First-principles data

Mn₄MoV₅ (space group P4/mmm), (1 0 1) surface plane, film 8.5 angstroms in thickness / HSE (remark: doubtful: it includes the strain energy of another functional's geometry) / γ_surf: 3.71 J/m^2